First-principles data

tetragonal InGaN2(110) (space group I-42d), top layer N, then InGa by r2SCAN meta-GGA => occupied surface-state energy relative to the VBM 0.11 eV, direction-averaged surface stress (tensile positive) -0.3 N/m
Te0.259Zr0.741Se2 (space group P-3m1), randomly mixed alloy by HSE06 hybrid DFT => computed smallest direct band-gap energy E_g,dir 2.01 eV, computed band gap bowing parameter 0.22 eV
orthorhombic potassium oxopentachloromolybdate(V) (space group Pnma), (001) surface, top layer Cl, then OCl and Cl, from the bulk band edges by HSE06 hybrid DFT => VBM depth below vacuum 7.45 eV
monoclinic copper germanium sulfide (space group Cc), Ge-on-S antisite defect, 4a site at x = 0.38, y = 0.08, z = 0.13, growth conditions giving the lowest defect formation energy by r2SCAN with HSE06 band edges (remark: further charges may be stable) => formation energy (charge -1, Fermi level at VBM) 1.74 eV, formation energy (charge -2, Fermi level at VBM) 2.99 eV
monoclinic CuNbO3 (space group C2/m), vacant Cu site, at (0, 0.15, 0), Wyckoff 4g, synthesis conditions most conducive to this defect by r2SCAN with HSE06 band edges (remark: further charges may be stable) => formation energy (charge 0, Fermi level at VBM) 0.90 eV, formation energy (charge -1, Fermi level at VBM) 1.41 eV
monoclinic HfO2 (space group P21/c), C on O's site next to Sn on Hf's site by HSE06 hybrid DFT => metastable (2+/+) charge transition level above the VBM 3.17 eV, metastable (2+/+) charge transition level below the CBM 2.52 eV, metastable (+/0) charge transition level above the VBM 3.12 eV, metastable donor ionization energy (+/0) 2.57 eV, metastable acceptor ionization energy (0/−) 2.77 eV, metastable (0/−) charge transition level below the CBM 2.92 eV
orthorhombic Li2MgBr4 (space group Cmmm), Eu substitutional on Li by HSE06 hybrid DFT (remark: further charges may be stable) => (2+/+) charge transition level above the VBM 0.76 eV, (2+/+) charge transition level below the CBM 5.04 eV, (+/−) charge transition level above the VBM 5.27 eV, (+/−) charge transition level below the CBM 0.54 eV
orthorhombic CdZn4Te4Se (space group Imm2), F substitutional on Te, 4d site at (0, 0.3, 0.28) by HSE06 hybrid DFT => (+/−) charge transition level above the VBM 1.50 eV, (+/−) charge transition level below the CBM 0.53 eV